According to BLYP, AuCs2Br7 (space group I4/mmm) has a mean electron effective mass of 0.44 m_e. According to PBEsol+D3(BJ), an I substitutional on Se (I(Se)) (site 1 of 7) in a sheet of Ga6In2Se7S (on 1 of 14 sublattice sites) has a computed widest gap near the Fermi level of 1.279 eV and a computed gap between filled and empty levels of 0.000 eV. At the r2SCAN0 level, P substituting for Sb (next to 1 Al and 3 In) in InAlAsSb (space group Pm) (1 in 6) shows a computed widest gap near the Fermi level of 2.058 eV and a computed gap between filled and empty levels of 2.058 eV. According to HSE, the (11-20) Al2Cu4AgNi surface (space group R3m) (slab thickness = 10.3 Å) (remark: doubtful: it includes the strain energy of another functional's geometry) has a surface energy of 1.3 J/m2. At the r2SCAN+rVV10 level, N substituting for S in CaPd3S4 (space group Pm-3n) (1 in 16) shows a computed gap between filled and empty levels of 0.000 eV. According to optB88-vdW, a Mo substitutional on W (Mo(W)) (next to 2 S and 4 Se) in W3TaS5Se3 (space group Pm) (on 1 of 6 sublattice sites) (remark: doubtful: it includes the strain energy of another functional's geometry) has a substitution energy of -0.3 eV. According to PBEsol+DMFT, Pd6MnMg (space group I4mm) has a largest lasting moment of a d shell in the paramagnet of 4.106 μB and a largest instantaneous moment of a d shell of 4.186 μB. At the GGA-PBEsol level, AlGa3PSb3 (space group P3m1) shows an elastic constant C33 of 125.2 GPa, an elastic constant C44 of 26.86 GPa, a Poisson's ratio (Hill average) of 0.262, a Vickers hardness (empirical estimate) of 4.998 GPa, a longitudinal speed of sound in a polycrystal of 4.535 km/s and a transverse speed of sound in a polycrystal of 2.576 km/s. According to r²SCAN, CoPtGe (space group P3m1) (remark: doubtful: it relaxed to a cell whose proportions differ from the given one's by over 8%) has a transverse speed of sound in a polycrystal of 1.753 km/s and an elastic Debye temperature of 242.9 K. According to optPBE-vdW, a Te substitutional on Lu (Te(Lu)) in M'-type lutetium orthotantalate (on 1 of 4 sublattice sites) has a net spin moment of the cell of 0.999 μB and a largest spin moment on one atom of 0.313 μB. According to HSE, a neutral vacant Hf site (Va(Hf)) (next to 6 N) in Hf8C3N3S2 (space group P-3m1) (48-atom host supercell, chemical potentials taken from the elemental phases) (remark: doubtful: it includes the strain energy of another functional's geometry) has a formation energy of 1.9 eV. According to HSE, V5Se4 (space group I4/m) (remark: doubtful: it includes the strain energy of another functional's geometry) has a formation energy of -0.8 eV/atom. At the SCAN+rVV10 level, W3Ti (space group Fm-3m) shows a density of states within about 0.4 eV of the Fermi level of 0.798 states/eV per atom. At the r²SCAN level, a thin film exposing the (100) face of Ni5Fe4 (film thickness ~11 Å, {110}-oriented with respect to the parent cubic axes, Ru in place of the outermost Fe) shows a density of states within about 0.2 eV of the Fermi level of 0.850 states/eV per atom, a spin polarisation near the Fermi level of -65.88 % and a largest spin moment on one atom of 3.023 μB. According to revPBE0, SnGe2SiSe4S4 (space group P2) has a computed band gap of 3.8 eV. At the r²SCAN level, the (100) AcHO2 surface (space group P21) (slab thickness = 12.7 Å) shows an electron affinity of 1.0 eV. At the r²SCAN level, NiZn4P7 (space group P1) (middle pair) (remark: doubtful: the reference from which the result counts may be unsound) shows an interaction energy of the pair (negative for attraction) of -0.748 eV. According to M06-SX, WB2 (tungsten diboride) (space group R-3m) has a density of states within about 0.4 eV of the Fermi level of 0.218 states/eV per atom. At the r²SCAN level, a neutral Hf interstitial (Hf(i)) in In3Hf5 (space group P63/mcm) (32-atom supercell) shows a largest shift of a host atom of 1.880 Å. At the r²SCAN level, the (11-20) surface of Ca2AsI (space group R-3m) (8.7 Å film) shows a surface energy of 0.7 J/m2. At the PET-OMAD-S (machine-learned potential) level, Li2RbCsBr4 (space group Imm2) shows a transverse speed of sound in a polycrystal of 1.411 km/s and an elastic Debye temperature of 148.3 K. At the LDA level, the (110) GaAg2PdF6 surface (space group P-1) (slab thickness = 12.9 Å) (remark: doubtful: it includes the strain energy of another functional's geometry) shows a surface energy of 0.8 J/m2. At the HSE level, a (001)-oriented surface of SrNiO3 (strontium nickelate) (space group Pnma) (slab thickness = 5.3 Å) (remark: doubtful: it includes the strain energy of another functional's geometry) shows a surface energy of 0.7 J/m2. According to PET-MAD-S 1.6 (machine-learned potential), Sn5Sc2Ge (space group Amm2) (remark: doubtful: the cell and its end members may not have kept one structure) has an energy of mixing from ScGe3 and ScSn3 in the P63/mmc structure of -47.14 meV/atom.